Simulation summary

Task: estimate the PBE0-D3(BJ)/SMD//B3LYP-D4 result for the breaking of the Si-Sn bond in a cluster model of SiGeSn, SiF₃-SnH₃, on reaction with F⁻ in the aqueous phase (extra explicit waters: 3, etchant: 1 M, mechanism: associative) (remark: this method missed its lab check).
Answer: G(first intermediate, adduct) − G(separated reactants) at 25 °C -17.2 kJ mol⁻¹, G(TS2) − ΣG(isolated reactants) for the Si–O bond-forming step at 25 °C 2.1 kJ mol⁻¹, free energy of intermediate 2 (an adduct) with respect to the isolated reactants at 25 °C -11.7 kJ mol⁻¹, free energy of the third transition state (Si-Sn bond breaking) with respect to the isolated reactants at 25 °C -2.9 kJ mol⁻¹, ΔG(INT3) vs. separated reactants (bond broken, new group on the center, 25 °C) -23.4 kJ mol⁻¹ and fourth transition-state free energy with respect to infinitely separated reactants (2 hydrogen transfers, 25 °C) -14.3 kJ mol⁻¹

Q: What does r2SCAN-D4/SMD//B3LYP-D4 give for the aqueous cleavage of the Si-N bond of Si(NH2)2(OH)-NH2 (a cluster model of silicon nitride) by acid hydrolysis with H3O⁺ (3 further explicit waters, etchant at 1 mol/L, associative path) (remark: this method missed its lab check; a structure keeps a stray imaginary mode)?
A: The G(first intermediate, adduct) − G(separated reactants) at 25 °C is -30.5 kJ mol⁻¹.

Q: What does PBE0-D3(BJ)/SMD//B3LYP-D4 give for the aqueous cleavage of the Si-O bond of SiF3-OSi(CH3)3 (a cluster model of a silylated oxide or low-k film) by F⁻ (extra explicit waters: 3, etchant: 1 M, mechanism: associative) (remark: this method missed its lab check)?
A: The G(first intermediate, adduct) − G(separated reactants) at 25 °C is -7.9 kJ mol⁻¹, the G(TS2) − ΣG(isolated reactants) for the Si–O bond-forming step at 25 °C is 11.8 kJ mol⁻¹, the free energy of intermediate 2 (an adduct) with respect to the isolated reactants at 25 °C is 8.1 kJ mol⁻¹, the Gibbs free energy of TS3 (3 H transfers) relative to the separated reactants at 25 °C is 38.1 kJ mol⁻¹, the Gibbs energy ΔG at 25 °C of the third intermediate (an adduct) referenced to infinitely separated reactants is 15.4 kJ mol⁻¹ and the ΔG_TS4 relative to the sum of the isolated reactants (Si-O scission, T = 25 °C) is 19.6 kJ mol⁻¹.

Task: estimate the LC-ωPBE-D3(BJ)/SMD//B3LYP-D4 result for Ge-H scission by OH⁻ (aq., Ge(SiH₃)F₂-H cluster for SiGe) (extra explicit waters: 3, etchant: 1 M, mechanism: associative) (remark: this method missed its lab check).
Answer: G(first intermediate, adduct) − G(separated reactants) at 25 °C -47.0 kJ mol⁻¹, second-intermediate free energy referenced to the free reactants (bond broken, entering group bonded to the centre, 25 °C) 85.3 kJ mol⁻¹, relative Gibbs energy of the third transition state (hydrogen transfer, 25 °C, separated reactants = 0) 87.3 kJ mol⁻¹ and relative Gibbs energy of the post-reaction complex (25 °C, separated reactants as zero) -67.7 kJ mol⁻¹